A complex of a Mg vacancy and B on the Mg site in cubic magnesium monoxide (space group Fm$\bar{3}$m) (charge 0, spin 1/2, about Cs symmetry, nucleus: Mg with 6 O at 2.03 to 2.14 Å, 2.14 Å from the atom with the most spin, mean of 2 alike, the lower in isotropic coupling's size of 2 such) was studied in DD-PBE0 on HSE06 geometries (remark: HSE06, which gave the structure, may spread the hole too far; the isotropic part lacks core polarization), where its ²⁵Mg isotropic hyperfine coupling constant equals 1.85 MHz and its anisotropic ²⁵Mg hyperfine coupling constant b (A∥ = a + 2b) equals -0.25 MHz.

Within r2SCAN on HSE06 geometries, a complex of Zr on the In site and Mg on the In site in c-diindium trioxide (charge +1, spin 1/2, on the In site with 6 O at a mean 2.18 Å and the In site with 6 O at a mean 2.19 Å, about C1 symmetry, nucleus: Mg with 6 O at 2.12 to 2.20 Å, part of the defect, 2.19 Å from the atom with the most spin) (remark: the isotropic part lacks core polarization) is found to have a ²⁵Mg isotropic hyperfine coupling constant of 1.89 MHz and an anisotropic ²⁵Mg hyperfine coupling constant b (A∥ = a + 2b) of -0.17 MHz.

Within DD-PBE0 on HSE06 geometries, a complex of Ta on the Zr site and Mg on the Zr site in monoclinic zirconium(IV) oxide (charge -2, spin 1/2, about C1 symmetry, nucleus: Mg with 6 O at 2.04 to 2.28 Å, part of the defect, 3.17 Å from the atom with the most spin) (remark: the isotropic part lacks core polarization) is found to have a ²⁵Mg isotropic hyperfine coupling constant of -1.13 MHz and an anisotropic ²⁵Mg hyperfine coupling constant b (A∥ = a + 2b) of -0.13 MHz.